## Ba-substituted rocksalt CaO (4 Ba_Ca per 16-f.u. cell), single SQS, zero stress, space group P1, pseudocubic axes with a ≤ b ≤ c
DFT-LDA results
remark: not checked against measurements; includes local shifts around the defects
mean Ca polar displacement along the a axis: 0.005 Å
mean polar off-centring of calcium along the b axis: 0.049 Å
average Ca polar off-centering along c: 0.091 Å
ionic polarisation using formal charges: 12.8 μC/cm²